Crystal; System; Functional; Remark; Result
pre-reaction complex of the gas-phase silylation GaF3 + SiH2Cl2 → Ga(SiHCl2)F2 + HF; singlet spin state; r²SCAN-D4//ωB97X-D3(BJ); not checked against measurements; H(298 K) − ΣH(free reactants, 298 K) -59.5 kJ mol⁻¹
amorphous phase of In-Ga-Zn-O with 2:3:1 cation stoichiometry; "Ga atom (neighbours O at 1.87, 1.90, 1.93 and 1.97 Å; H at 1.69 Å; nearest metal Ga at 2.91 Å; 1.69 Å from the defect) at an O vacancy holding one H (charge +1; as H on metal; the missing O was bonded to 1 In and 2 Ga; nearest metals Ga at 2.0 Å, In at 2.0 Å, Ga at 2.4 Å, Ga at 3.5 Å and Zn at 3.5 Å)"; r²SCAN ΔSCF; "not checked against measurements; a learned potential made the glass; without the cell's charged background, about 0.2 eV higher per unit of positive charge"; Ga 2p binding energy relative to the average for gallium in the defect-free film -0.20 eV